DFT results

## C6H6Cl2CuN4 (space group P21)
r2SCAN+rVV10 results
magnetic moment per atom: 0.0 μB/atom

## Cu2GeF8 (space group #12)
r2SCAN+rVV10 results
conduction-band effective mass: 30.00 mₑ

## TlBr4 (space group #12)
r2SCAN+rVV10 results
EFG Vzz (Tl): -1.00 ×10²¹ V/m²
asymmetry parameter η of the Tl EFG tensor: 0.39

## GaSc5S4 (space group #87)
r2SCAN meta-GGA results
EFG Vzz (Ga): 1.60 ×10²¹ V/m²
asymmetry parameter η of the Ga EFG tensor: 0.00
unsigned quadrupole coupling constant (QCC) of Ga: 6.60 MHz
highest pure quadrupole resonance frequency of gallium: 3.30 MHz
EFG Vzz (S): -0.64 ×10²¹ V/m²
asymmetry parameter η of the S EFG tensor: 0.70